First-principles data

gaseous ZrH(vinyl)3, name: hydridotrivinylzirconium / ωB97M-V without VV10//ωB97X-D3(BJ) (remark: not checked against measurements) / mean static electronic polarizability ⟨α⟩ 17.4 Å³
amorphous InZnO_x (In/Zn = 1/2), O atom (bonded to 1 In and 3 Zn at 1.99 to 2.23 Å), defect-free, melt-quenched sample 6 / LAK on r2SCAN geometries (remark: such values missed their lab check; a learned potential made the glass) / ¹⁷O QCC (C_Q) 4.07 MHz
baddeleyite-type HfO2, (Zr_{Hf} + W_{Hf}) complex, charge 0, spin 1, about C1 symmetry, nucleus: W with 7 O at 2.02 to 2.20 Å, part of the defect and with the most spin / PBEsol on HSE06 geometries / Voronoi atomic spin population ρ 1.375 electrons
alpha-quartz SiO2 in P3221, Ge on Si's site next to N on O's site, in its lowest form at each charge / HSE06 (remark: not checked against measurements) / relaxation volume in charge state 0 4.2 Å³
Ga vacancy near the Al2SiO5/GaN(0001) interface, d = 4.1 Å from interface 2 into GaN, (000-1) N-face of GaN abutting Al2SiO5, NN: 4 N / HSE06 (remark: one site in one model) / total spin magnetic moment (q = -1) 2 μ_B / shortest N-N distance across the vacancy in charge state -1 3.38 Å / Hirshfeld spin on the main spin-bearing atom, N, q = -1 0.75 μ_B
gaseous Fe(CO)3(SMe2), name: tricarbonyl(dimethyl sulfide)iron / binary-encounter-Bethe (BEB) theory on G0W0 levels//ωB97X-D3(BJ) (remark: not checked against measurements; a ground state's spin is unsure) / electron-impact ionisation rate coefficient for Maxwellian electrons at kT = 2 eV 1e-15 m³/s / electron-impact ionisation rate coefficient for Maxwellian electrons at kT = 3 eV 5.8e-15 m³/s / electron-impact ionisation rate coefficient for Maxwellian electrons at kT = 5 eV 3.1e-14 m³/s / electron-impact ionisation rate coefficient for Maxwellian electrons at kT = 10 eV 1.5e-13 m³/s
amorphous InZnO_x (In/Zn = 1/5), Zn atom (bonded to 4 O; 2.93 Å from the defect) at interstitial H (charge +1; as a hydroxyl; nearest metals Zn at 2.2 Å, Zn at 2.4 Å, Zn at 2.6 Å, Zn at 2.7 Å and In at 2.8 Å) / LAK on r2SCAN geometries (remark: such values missed their lab check; a learned potential made the glass) / ⁶⁷Zn C_Q 20.9 MHz
amorphous Ga2O3, O atom (bonded to 3 Ga at 1.86 to 1.96 Å), defect-free, quenched sample 6 / r2SCAN with semicore states (remark: such values missed their lab check; a learned potential made the glass) / ¹⁷O QCC (C_Q) 5.98 MHz
gaseous GeFBr2, name: dibromofluorogermyl radical / binary-encounter-Bethe (BEB) theory on G0W0 levels//ωB97X-D3(BJ) (remark: not checked against measurements) / total EI cross section (10 eV) 0.0177 Å² / total EI cross section (12 eV) 0.389 Å² / total EI cross section (15 eV) 2.18 Å² / total EI cross section (20 eV) 5.18 Å² / total EI cross section (30 eV) 9.03 Å² / total EI cross section (50 eV) 11.9 Å²
CH3CH2I* → C2H5* + I* on Ru(0001) precovered with 0.6 cymene nm⁻², 1.59 nm² cell, cymene: p-cymene / harmonic transition-state theory on r2SCAN+rVV10//rev-vdW-DF2 (remark: the same calculation in rev-vdW-DF2 missed its lab check on clean surfaces' barriers; any barrier to entering the layer is left out) / log10 of the probability of reaction per impinging gas molecule at 300 °C, provided the layer does not block it 0.0
amorphous GaZnO_x (Ga/Zn = 1/5), O atom (bonded to 4 Zn at 1.87 to 2.02 Å) (the lower in coupling of 2 such), defect-free, melt-quenched sample 6 / r2SCAN with semicore states (remark: such values missed their lab check; a learned potential made the glass; the sign means little, as η is near 1) / ¹⁷O QCC (C_Q) 2.35 MHz
reaction HCl* → Cl* + H* on Al-terminated Al3Ta(110) precovered with 8.6 Cl per nm², lateral cell area: 1.4 nm² / harmonic transition-state theory on optB88-vdW//rev-vdW-DF2 (remark: the same calculation in rev-vdW-DF2 missed its lab check on clean surfaces' barriers; the surface itself rearranges; the layer has a lower arrangement that the search missed; may include a further rebuilding of the surface) / lg(k_fwd/s⁻¹) at 200 °C 4.1 / lg(k_fwd/s⁻¹) at 300 °C 5.5 / lg(k_fwd/s⁻¹) at 400 °C 6.4
tetragonal Al2AsSb in P-4m2, tetragonal, Sn_{Sb} defect, ordered alloy, at the chemical-potential limit that minimizes the defect formation energy, μ_Sn = 0 eV and μ_Sb = -0.48 eV referenced to the elements / r2SCAN+rVV10 with HSE06 band edges (remark: not converged with the cell's size; not checked against measurements) / formation energy in the +1 charge state with the Fermi level at the valence band maximum 0.92 eV
rutile (O2Ti), Pd_{Ti} defect, N↑ − N↓ equivalent to 1 μB at q = -1 and 2 μB at q = -2 / HSE06 (remark: a lower electronic state was found; depends on the cell's size; such barriers missed their lab check, and real ones can be far lower) / electron capture barrier from Marcus theory (initial charge state -1) 0.01 eV
amorphous InGaO_x (In/Ga = 2/1), In atom (with a share of the trapped electrons; neighbours O at 2.16, 2.17, 2.20 and 2.64 Å; nearest metal In at 2.83 Å; 4.54 Å from the defect) at interstitial H (charge -1; as a hydroxyl; nearest metals Ga at 2.5 Å, In at 2.6 Å, In at 2.7 Å, Ga at 2.8 Å and In at 3.5 Å) / r2SCAN (remark: a learned potential made the glass; it may ionize in a larger cell; metals trap two of the electrons, and in HSE06 such forms are almost never as stable as charge +1) / sphere-projected s population difference for the same atom (defective minus defect-free) 0.21
cleavage of SiHCl3* into SiCl3* and H* on NiSi(111) with Ni/Si termination and 1.9 preadsorbed Cp per nm², lateral cell area: 1.54 nm² / optB88-vdW//rev-vdW-DF2 (remark: the same calculation in rev-vdW-DF2 missed its lab check on clean surfaces' barriers; the saddle is mainly another motion than the bond's breaking) / activation barrier relative to the adsorbed reactant 0.27 eV / energy of the activated complex relative to the reactant in the gas phase -0.40 eV